First-principles data

Compound, Space group, System, Theory, Remark, Result
hexagonal Zn3Pt2Sr, "P6/mmm, hexagonal", "La substitutional on Sr, 1 out of 6", hybrid DFT (HSE06), -, substitutional energy -0.72 eV
YTiSi2O7, C2, "H substituting for O (site 2 of 4), 4.76% H", HSEsol, -, calculated largest E_g near the Fermi energy 2.759 eV; calculated gap between the highest occupied and lowest unoccupied levels 1.493 eV; total spin moment m_s of the cell 4 Bohr magnetons; maximum spin magnetic moment on a single atom 1.293 Bohr magnetons
MgPt3O8, R-3m, "sheet, 2 layers", DFT (LDA), -, calculated band-gap energy 0.00 eV
Ga4Al3P7, R3, "Ge substituting for P (site 3 of 3), 1 in 21", r²SCAN+rVV10, -, substitutional energy 2.00 eV
(100) tetragonal HgTl2GeTe4 surface, "I-42m, tetragonal", 12.5-Å-thick slab, N12, -, E_vac − E_VBM 4.87 eV
cubic InZnPd2, "Fm-3m, cubic", -, DFT (PBEsol), -, N(E) within ~0.4 eV of E_F 0.349 states/eV per atom
(11-20) trigonal B4P3As surface, "P3m1, trigonal", 6.5-Å-thick slab, hybrid DFT (HSE06), -, E_vac − E_VBM 6.08 eV
hexagonal Ga2PtMg6, "P-62m, hexagonal", "Cu substitutional on Pt, 25% Cu substitution", TASK, -, N(E) within ~0.4 eV of E_F 0.305 states/eV per atom
(101) tetragonal AuV8 surface, "I4/mmm, tetragonal", 5.8-Å-thick slab, hybrid DFT (HSE06), -, calculated band-gap energy 0.00 eV
Cu4TiTe4, I-42m, "neutral Li interstitial, 36-atom cell, from the pure elements", PET-OMat-S (machine-learned potential), -, formation energy E_f -0.93 eV
(11-20) rhombohedral LaCaPTe surface, "R3m, rhombohedral", 6.5-Å-thick slab, HSE12, -, E_vac − E_VBM 4.12 eV
(100) tetragonal In2Ir2La surface, "I4/mmm, tetragonal", 4.3-Å-thick slab, r²SCAN+SOC, -, vacuum work function 3.81 eV
Ca2Pd3Ag, R-3m, "Y substituting for Ca, 25% Y", DFT (PBEsol), -, N(E) within ~0.4 eV of E_F 0.427 states/eV per atom
monoclinic Hf5ScN6, "C2/m, monoclinic", "C substitutional on N (site 1 of 2), 1 out of 18", DFT (PBEsol), doubtful, substitutional energy 1.50 eV
monoclinic Sn3MgO4, "C2/m, monoclinic", "freestanding sheet, 2L", DFT (r2SCAN), -, calculated minimum direct band gap 1.882 eV
monoclinic ordered PbS0.625Se0.375, "P2/m, monoclinic", "P substitutional on Se (site 1 of 2), 1 out of 6", DFT (r2SCAN), -, a-axis lattice constant 7.373 Å; lattice parameter b 8.515 Å; length of lattice vector c 7.393 Å; avg. dopant–NN distance (6 neighbors) 2.942 Å; relative change in volume per atom -1.432 %
orthorhombic SnTi2Ba3O9, "Cmm2, orthorhombic", -, hybrid DFT (HSE06), -, a-axis lattice constant 5.666 Å; lattice parameter b 17.00 Å; length of lattice vector c 4.130 Å
trigonal Ni3PtSi5, "P3m1, trigonal", "neutral vacant Ni site (next to 1 Pt and 7 Si), 36-atom simulation cell, with respect to the elemental phases", MACE-MPA-0 (machine-learned potential), -, formation energy E_f 2.00 eV
delta-Al3Ni2, P-3m1, -, TM, -, N(E) within ~0.4 eV of E_F 0.294 states/eV per atom
trigonal Cu2Pd7, "P-31m, trigonal", -, DFT (PBEsol), -, B_0 196 GPa
(110) half-Heusler RhTiSb surface, -, 4.3-Å-thick slab, DFT (r2SCAN), -, E_surf 1.58 J/m2
(10-10) hexagonal HfSc2B6 surface, "P6/mmm, hexagonal", 9.4-Å-thick slab, hybrid DFT (HSE06), -, calculated band-gap energy 0.00 eV
rhombohedral rubidium hexachlorohafnate, "R-3, rhombohedral", -, hybrid DFT (HSE06), -, calculated minimum direct band gap 5.437 eV
(010) orthorhombic Al2CuNi2Ti surface, "Amm2, orthorhombic", 8.5-Å-thick slab, hybrid DFT (HSE06), -, N(E) within ~0.2 eV of E_F 0.399 states/eV per atom